Calculated properties

short-circuited Mo(110)/wurtzite Al0.67Sc0.33N(0001)/Mo(110) capacitor, 8 cation planes thick, ordered alloy with zigzag chains of the rarer cation, bcc Mo strained to fit the film, single domain, with 1/3 F added for each outermost cation at its top interface, at the top electrode by LDA on r²SCAN+rVV10 geometries (remark: the same calculation in r2SCAN+rVV10 missed its lab check; an interface reacted; includes any change in the interface's bonding) -> n-type Schottky barrier for P away from the electrode relative to P toward it -0.23 eV